Calculated properties

[r²SCAN+rVV10 shifted to the HSE06 gap] NO3Br (bromine nitrate) in P2_12_12_1, #19: energy at which direct absorption first reaches 1 per micrometre = 4.00 eV, calculated offset of the absorption onset above the band gap = 0.34 eV, energy at which direct absorption first reaches 10 per micrometre = 4.59 eV, coefficient of direct absorption for 589 nm light = 0.00 per μm, theoretical maximum power conversion efficiency of a 0.5 μm thick solar cell from direct absorption = 0.0 %
[r²SCAN shifted to the HSE06 gap] CsSrPdF6 in Imma, #74: energy at which direct absorption first reaches 1 per micrometre = 3.26 eV, calculated offset of the absorption onset above the band gap = 0.01 eV, energy at which direct absorption first reaches 10 per micrometre = 3.27 eV, coefficient of direct absorption for 589 nm light = 0.00 per μm, theoretical maximum power conversion efficiency of a 0.5 μm thick solar cell from direct absorption = 2.5 %
[r²SCAN+rVV10 shifted to the HSE06 gap] CsCaNpCl6 in P-31c, #163: energy at which direct absorption first reaches 1 per micrometre = 5.22 eV, calculated offset of the absorption onset above the band gap = 1.28 eV, energy at which direct absorption first reaches 10 per micrometre = 5.27 eV, coefficient of direct absorption for 589 nm light = 0.00 per μm, theoretical maximum power conversion efficiency of a 0.5 μm thick solar cell from direct absorption = 0.0 %
[r²SCAN+U shifted to the HSE06 gap] MgMnGe2O6 in C2/c, #15: energy at which direct absorption first reaches 1 per micrometre = 4.15 eV, calculated offset of the absorption onset above the band gap = 1.10 eV, energy at which direct absorption first reaches 10 per micrometre = 5.28 eV, coefficient of direct absorption for 589 nm light = 0.00 per μm, theoretical maximum power conversion efficiency of a 0.5 μm thick solar cell from direct absorption = 0.5 %
[r²SCAN shifted to the HSE06 gap] olivine-type NaGdGeO4: energy at which direct absorption first reaches 1 per micrometre = 5.69 eV, calculated offset of the absorption onset above the band gap = 0.27 eV, energy at which direct absorption first reaches 10 per micrometre = 6.59 eV, coefficient of direct absorption for 589 nm light = 0.00 per μm, theoretical maximum power conversion efficiency of a 0.5 μm thick solar cell from direct absorption = 0.0 %
[r²SCAN+rVV10 shifted to the HSE06 gap] C8H2O4Cl4 in P2_1/c, #14: energy at which direct absorption first reaches 1 per micrometre = 4.27 eV, calculated offset of the absorption onset above the band gap = 0.13 eV, energy at which direct absorption first reaches 10 per micrometre = 4.27 eV, coefficient of direct absorption for 589 nm light = 0.00 per μm, theoretical maximum power conversion efficiency of a 0.5 μm thick solar cell from direct absorption = 0.0 %
[r²SCAN+rVV10 shifted to the HSE06 gap] C12H14N6Ni in P-1, #2: energy at which direct absorption first reaches 1 per micrometre = 4.50 eV, calculated offset of the absorption onset above the band gap = 0.01 eV, energy at which direct absorption first reaches 10 per micrometre = 4.67 eV, coefficient of direct absorption for 589 nm light = 0.00 per μm, theoretical maximum power conversion efficiency of a 0.5 μm thick solar cell from direct absorption = 0.0 %
[r²SCAN+rVV10 shifted to the HSE06 gap] CsScSnCl6 in P312, #149: energy at which direct absorption first reaches 1 per micrometre = 4.24 eV, calculated offset of the absorption onset above the band gap = 0.02 eV, energy at which direct absorption first reaches 10 per micrometre = 4.24 eV, coefficient of direct absorption for 589 nm light = 0.00 per μm, theoretical maximum power conversion efficiency of a 0.5 μm thick solar cell from direct absorption = 0.0 %
[r²SCAN shifted to the HSE06 gap] Na2YRhO4 in P2/m, #10: energy at which direct absorption first reaches 1 per micrometre = 3.26 eV, calculated offset of the absorption onset above the band gap = 0.36 eV, energy at which direct absorption first reaches 10 per micrometre = 3.97 eV, coefficient of direct absorption for 589 nm light = 0.00 per μm, theoretical maximum power conversion efficiency of a 0.5 μm thick solar cell from direct absorption = 2.1 %
[r²SCAN shifted to the HSE06 gap] LiAlSi2O6 in P2_1/c, #14: energy at which direct absorption first reaches 1 per micrometre = 8.00 eV, calculated offset of the absorption onset above the band gap = 0.45 eV, energy at which direct absorption first reaches 10 per micrometre = 8.84 eV, coefficient of direct absorption for 589 nm light = 0.00 per μm, theoretical maximum power conversion efficiency of a 0.5 μm thick solar cell from direct absorption = 0.0 %
[r²SCAN shifted to the HSE06 gap] Rb2Zn2TeO6 in C2/m: energy at which direct absorption first reaches 1 per micrometre = 5.01 eV, calculated offset of the absorption onset above the band gap = 1.09 eV, energy at which direct absorption first reaches 10 per micrometre = 5.48 eV, coefficient of direct absorption for 589 nm light = 0.00 per μm, theoretical maximum power conversion efficiency of a 0.5 μm thick solar cell from direct absorption = 0.0 %
[r²SCAN+rVV10 shifted to the HSE06 gap] C12H8N6 in P2_1/c, #14: energy at which direct absorption first reaches 1 per micrometre = 2.85 eV, calculated offset of the absorption onset above the band gap = 0.00 eV, energy at which direct absorption first reaches 10 per micrometre = 4.03 eV, coefficient of direct absorption for 589 nm light = 0.00 per μm, theoretical maximum power conversion efficiency of a 0.5 μm thick solar cell from direct absorption = 4.9 %
[r²SCAN+U+rVV10 shifted to the HSE06 gap] KCdMnBr5 in C2/c: energy at which direct absorption first reaches 1 per micrometre = 3.97 eV, calculated offset of the absorption onset above the band gap = 0.13 eV, energy at which direct absorption first reaches 10 per micrometre = 4.52 eV, coefficient of direct absorption for 589 nm light = 0.00 per μm, theoretical maximum power conversion efficiency of a 0.5 μm thick solar cell from direct absorption = 0.0 %
[r²SCAN+rVV10 shifted to the HSE06 gap] RbKIn2Br4 in P2/m, #10: energy at which direct absorption first reaches 1 per micrometre = 3.61 eV, calculated offset of the absorption onset above the band gap = 0.34 eV, energy at which direct absorption first reaches 10 per micrometre = 4.09 eV, coefficient of direct absorption for 589 nm light = 0.00 per μm, theoretical maximum power conversion efficiency of a 0.5 μm thick solar cell from direct absorption = 1.2 %
[r²SCAN shifted to the HSE06 gap] Cs3RbMo2O8 in P-3m1, #164: energy at which direct absorption first reaches 1 per micrometre = 6.14 eV, calculated offset of the absorption onset above the band gap = 0.04 eV, energy at which direct absorption first reaches 10 per micrometre = 6.19 eV, coefficient of direct absorption for 589 nm light = 0.00 per μm, theoretical maximum power conversion efficiency of a 0.5 μm thick solar cell from direct absorption = 0.0 %
[r²SCAN+rVV10 shifted to the HSE06 gap] Mg5O(OH)8 in P-3m1, #164: energy at which direct absorption first reaches 1 per micrometre = 5.91 eV, calculated offset of the absorption onset above the band gap = 0.08 eV, energy at which direct absorption first reaches 10 per micrometre = 7.04 eV, coefficient of direct absorption for 589 nm light = 0.00 per μm, theoretical maximum power conversion efficiency of a 0.5 μm thick solar cell from direct absorption = 0.0 %
[r²SCAN shifted to the HSE06 gap] AcTiTaO6 in C2, #5: energy at which direct absorption first reaches 1 per micrometre = 5.34 eV, calculated offset of the absorption onset above the band gap = 0.15 eV, energy at which direct absorption first reaches 10 per micrometre = 5.44 eV, coefficient of direct absorption for 589 nm light = 0.00 per μm, theoretical maximum power conversion efficiency of a 0.5 μm thick solar cell from direct absorption = 0.0 %
[r²SCAN shifted to the HSE06 gap] TlAlV2O8 in C2/m, #12: energy at which direct absorption first reaches 1 per micrometre = 3.97 eV, calculated offset of the absorption onset above the band gap = 0.44 eV, energy at which direct absorption first reaches 10 per micrometre = 4.54 eV, coefficient of direct absorption for 589 nm light = 0.00 per μm, theoretical maximum power conversion efficiency of a 0.5 μm thick solar cell from direct absorption = 0.1 %
[r²SCAN shifted to the HSE06 gap] NdHO in P4/nmm (remark: 4f levels left out): energy at which direct absorption first reaches 1 per micrometre = 4.05 eV, calculated offset of the absorption onset above the band gap = 1.05 eV, energy at which direct absorption first reaches 10 per micrometre = 4.48 eV, coefficient of direct absorption for 589 nm light = 0.00 per μm, theoretical maximum power conversion efficiency of a 0.5 μm thick solar cell from direct absorption = 0.0 %
[r²SCAN shifted to the HSE06 gap] TiO2(B) in C2/m: energy at which direct absorption first reaches 1 per micrometre = 4.58 eV, calculated offset of the absorption onset above the band gap = 0.20 eV, energy at which direct absorption first reaches 10 per micrometre = 4.80 eV, coefficient of direct absorption for 589 nm light = 0.00 per μm, theoretical maximum power conversion efficiency of a 0.5 μm thick solar cell from direct absorption = 0.0 %
[r²SCAN+rVV10 shifted to the HSE06 gap] C13H8ClF2NO in P-1, #2: energy at which direct absorption first reaches 1 per micrometre = 3.95 eV, calculated offset of the absorption onset above the band gap = 0.15 eV, energy at which direct absorption first reaches 10 per micrometre = 4.16 eV, coefficient of direct absorption for 589 nm light = 0.00 per μm, theoretical maximum power conversion efficiency of a 0.5 μm thick solar cell from direct absorption = 0.1 %
[r²SCAN+U shifted to the HSE06 gap] Na2CoTiF8 in Cmmm: energy at which direct absorption first reaches 1 per micrometre = 4.06 eV, calculated offset of the absorption onset above the band gap = 0.73 eV, energy at which direct absorption first reaches 10 per micrometre = 4.14 eV, coefficient of direct absorption for 589 nm light = 0.00 per μm, theoretical maximum power conversion efficiency of a 0.5 μm thick solar cell from direct absorption = 0.2 %
[r²SCAN shifted to the HSE06 gap] NaCaZnScSi4O12 in C2, #5: energy at which direct absorption first reaches 1 per micrometre = 6.91 eV, calculated offset of the absorption onset above the band gap = 0.29 eV, energy at which direct absorption first reaches 10 per micrometre = 7.37 eV, coefficient of direct absorption for 589 nm light = 0.00 per μm, theoretical maximum power conversion efficiency of a 0.5 μm thick solar cell from direct absorption = 0.0 %
[r²SCAN shifted to the HSE06 gap] Nb2MoO8 in P1, #1: energy at which direct absorption first reaches 1 per micrometre = 4.14 eV, calculated offset of the absorption onset above the band gap = 0.85 eV, energy at which direct absorption first reaches 10 per micrometre = 4.57 eV, coefficient of direct absorption for 589 nm light = 0.00 per μm, theoretical maximum power conversion efficiency of a 0.5 μm thick solar cell from direct absorption = 0.0 %